DFT results

[rev-vdW-DF2] reaction Ru(Me-amd)2* → Ru(CH3NC(CH3)NCH2)(Me-amd)* + H* on Ru(0001), Me-amd: N,N'-dimethylacetamidinate: carbon-hydrogen distance in the activated complex (bond being broken) = 1.53 angstrom, ν‡ (magnitude of the imaginary frequency, fixed slab) = 955 1/cm, net Bader charge on the adsorbate in the activated complex = -0.83 e, zero-point energy correction to the forward activation energy = -0.16 eV